Simulation summary

Ta5Nb2Mn in Pbam
functional: DFT (r2SCAN)
unsigned on-site spin magnetic moment (Nb, w/ SOC): 0.24 μB
unsigned on-site spin magnetic moment (Mn, w/ SOC): 3.11 μB